DFT results

- Sc2Zn3Al (Fmmm): r2SCAN relative change in magnetic moment per unit volumetric strain, (dM/M)/(dV/V) -1.15, bulk modulus −V(∂P/∂V) 84.1 GPa
- ordered Hf₀.₂₅Zr₀.₇₅Nb₂ (R3m): r2SCAN relative change in magnetic moment per unit volumetric strain, (dM/M)/(dV/V) 7.94, bulk modulus −V(∂P/∂V) 143 GPa